First-principles data

DFT-PBE predicts that a Pb_{Ga} center in AlGaIn2As4 (R3m) (1 out of 4) (remark: doubtful: it includes the strain energy of another functional's geometry) has an energy of substitution of 1.22 eV.
DFT-r2SCAN gives a S_{F} center in LiF (Fm-3m) (1 out of 27) an energy of substitution of 8.07 eV.
PET-OMAD-S+D3(BJ) (machine-learned potential) predicts that a Hf_{Y} center in B1 YN (1 out of 16) has an energy of substitution of -0.66 eV.
DFT (LDA) gives an Al_{Zn} center in zinc blende ZnSe (F-43m) (1 out of 16) (remark: doubtful: it includes the strain energy of another functional's geometry) an energy of substitution of 0.66 eV.
rev-vdW-DF2 predicts that Pt substituting for Ni in RuNiAl2 (Fm-3m) (1 in 8) (remark: doubtful: it includes the strain energy of another functional's geometry) has an energy of substitution of -0.75 eV.
PW91 predicts that an As_{O} center (site 2 of 3) in TiSi3O8 (Immm) (1 out of 24) (remark: doubtful: it includes the strain energy of another functional's geometry) has an energy of substitution of 9.17 eV.
optB88-vdW predicts that a Mg_{Na} center in NaH (Fm-3m) (1 out of 16) (remark: doubtful: it includes the strain energy of another functional's geometry) has an energy of substitution of 1.63 eV.
DFT-PBE gives a B_{Si} center (site 8 of 8) in GeSi2 (Cm) (1 out of 16) (remark: doubtful: it includes the strain energy of another functional's geometry) an energy of substitution of 0.93 eV.